Calculated properties

| compound | space group | case | theory | mean distance to the nearest neighbour [Å] | shortest distance from O to its first shell of neighbours [Å] | longest distance from O to its first shell of neighbours [Å] |
|---|---|---|---|---|---|---|
| tetragonal Pb₃ZrNb₂O₉ | P4mm | +1.6% strain along the [001] axis, no transverse cell relaxation | PBEsol | 2.148 | 1.965 | 2.267 |